hexagonal CaLa3Mg5 (space group P-6m2, #187); r²SCAN; atomic volume 30.2 Å^3/atom
tetragonal GeKNbO6Sr (space group P4/nmm, #129); r²SCAN; shear modulus 122 GPa; Young modulus 302 GPa
tetragonal GeMn3Ni4 (space group P4/mmm, #123); r²SCAN (remark: the magnetic order is undecided); total magnetic moment per atom 1.76 μ_B/atom
Pb2BiO6 (space group P-3); r²SCAN; formation energy from the elements -0.93 eV/atom
MgVCrCuZnSn (space group Cmcm); r²SCAN (remark: the magnetic order is undecided); total magnetic moment per atom 0.00 μ_B/atom
triclinic O5Pb3Zr (space group P-1, #2); r²SCAN+rVV10; calculated band gap 2.34 eV
tetragonal La2Ni5Sc3 (space group P4/nmm, #129); r²SCAN; theoretical density 6.25 g/cm³; energy above the convex hull of competing phases 69 meV atom⁻¹; E_coh per atom 4.65 eV/atom; Fermi-level density of states 0.87 per eV per atom
orthorhombic CoSn4 (space group Ccce, #68); PBEsol+DMFT at 600 K with a fixed double counting; magnetic-ion character at the poorer band edge in DMFT, set to 0 if gapless or if a wide band determines the gap 0.00 %
monoclinic Br3Sc2 (space group C2/m, #12), spin-paired calculation; r²SCAN+D4; atomic volume 28.4 Å^3/atom
WNi3P4 (space group P-1); r²SCAN+rVV10; total magnetic moment per atom 0.00 μ_B/atom
tetragonal FFeO3Sr2 (space group P4/nmm, #129); r²SCAN+U; shear modulus 51 GPa; Young modulus 133 GPa
orthorhombic O3ScSr2 (space group Immm, #71); r²SCANh; maximum atomic magnetic moment μ_max 0.09 Bohr magnetons; magnetic polarization J 0.00 T
Ca3Ti3Cu4 (space group Amm2); r²SCAN; formation energy from the elements -0.05 eV/atom
Nb4AlC2 (space group Cmcm); r²SCAN; compression modulus 215 GPa
Li4AgTiSi2O9 (space group P4mm); HSE; atomic volume 10.9 Å^3/atom
NbCrMnAl5 (space group I4mm); r²SCAN; maximum atomic magnetic moment μ_max 2.77 Bohr magnetons; magnetic polarization J 0.00 T; Fermi-level spin polarization magnitude 0.00 %; energy of the lowest non-ferromagnetic order relative to the ferromagnetic state -13 meV per magnetic atom